First-principles data

1. Y₂Au₂Sn(101) surface in No. 136, thickness t = 10.7 Å: r²SCAN+rVV10 γ_surf 1.24 J m-2